Simulation summary

- HfZr₂S₅Se (P3m1): rVV10 bulk modulus B_0 39 GPa
- Ni₃Ag₂Bi (P6̄m2): GGA-PBEsol bulk modulus B_0 120 GPa
- TiTaNb₂W₄ (C2/m): GGA-PBEsol bulk modulus B_0 242 GPa
- Mn2AuGe (P4/mmm): GGA-PBEsol bulk modulus B_0 154 GPa
- BeZn₂S₃ (R3m): PET-OMat-S+D3(BJ) (machine-learned potential) bulk modulus B_0 81 GPa
- Ga₄B₂As₃Sb₃ (P3m1): GGA-PBEsol bulk modulus B_0 66 GPa
- HfZrO₄ (P2/c): GGA-PBEsol bulk modulus B_0 190 GPa
- BeCdPo₂ (Pmn2₁): GGA-PBEsol bulk modulus B_0 41 GPa